{"formula": "Ag1 Ga3 La2", "sg": "Cm, #8", "xc": "HSE06", "electronic density of states near the Fermi level (within about 0.2 eV) [states/eV per atom]": 0.369}
{"formula": "Nb6 Ti1 Zr2", "sg": "Fmmm, #69", "case": "at 9 GPa", "xc": "r2SCAN+D3(BJ)", "electronic density of states near the Fermi level (within about 0.2 eV) [states/eV per atom]": 1.454}
{"formula": "Ag1 Ga3 Sc2", "sg": "Pmm2, #25", "case": "at 8 GPa", "xc": "PBEsol", "electronic density of states near the Fermi level (within about 0.2 eV) [states/eV per atom]": 0.546}
{"formula": "In3Zn2Sn", "sg": "P4/mmm", "case": "on the lattice of Mg3Zn2Sn", "xc": "vdW-DF-cx", "electronic density of states near the Fermi level (within about 0.2 eV) [states/eV per atom]": 0.397}
{"formula": "P2 Sc1 Ti1", "sg": "I4₁/amd, #141", "xc": "PBEsol", "electronic density of states near the Fermi level (within about 0.2 eV) [states/eV per atom]": 0.426, "shear modulus (VRH average) [GPa]": 77.58, "Hill Young's modulus E_H [GPa]": 192.6, "elastic modulus C11 [GPa]": 304.7, "elastic modulus C12 [GPa]": 31.92, "elastic modulus C13 [GPa]": 35.78}
{"formula": "Cu1 Nb1 Ni6", "sg": "Cmmm, #65", "case": "at 8 GPa", "xc": "WC", "electronic density of states near the Fermi level (within about 0.2 eV) [states/eV per atom]": 1.025}
{"formula": "Y3NiCu2Al3", "sg": "P-62m", "xc": "r2SCAN+rVV10", "electronic density of states near the Fermi level (within about 0.2 eV) [states/eV per atom]": 0.721}
{"formula": "N2 Zr3", "sg": "R3̄m, #166", "xc": "LDA", "electronic density of states near the Fermi level (within about 0.2 eV) [states/eV per atom]": 0.563}
{"formula": "Ni1 Si1", "sg": "Pmmn, #59", "case": "shear strain of +1.5% between the [010] and [100] directions", "xc": "r2SCAN", "electronic density of states near the Fermi level (within about 0.2 eV) [states/eV per atom]": 0.258, "average Fermi velocity [10⁵ m/s]": 5.988, "strain energy [meV per atom]": 0.990, "shear stress τ [GPa]": 1.887}
{"formula": "Al1 Ti1 W1", "sg": "I4mm, #107", "xc": "r2SCAN", "electronic density of states near the Fermi level (within about 0.2 eV) [states/eV per atom]": 0.953, "average Fermi velocity [10⁵ m/s]": 2.547, "Drude ħω_p (rms average over x, y and z) [eV]": 3.571, "bare in-plane plasma frequency ω_p,ab [eV]": 4.131, "c-axis Drude plasma frequency [eV]": 2.032, "orientation-averaged ρλ product [10⁻¹⁶ Ω m²]": 11.53}
{"formula": "InAl3N2As2", "sg": "P3m1", "xc": "rMS-RPBEl", "electronic density of states near the Fermi level (within about 0.2 eV) [states/eV per atom]": 0.095}
{"formula": "Co3 Si1", "sg": "Pm3̄m, #221", "case": "(111) plane strained biaxially by -0.75%", "xc": "LDA (VWN)", "electronic density of states near the Fermi level (within about 0.2 eV) [states/eV per atom]": 1.553, "average Fermi velocity [10⁵ m/s]": 1.749, "degree of spin polarisation around E_F [%]": -34.26, "largest atomic spin magnetic moment [Bohr magnetons]": 0.442}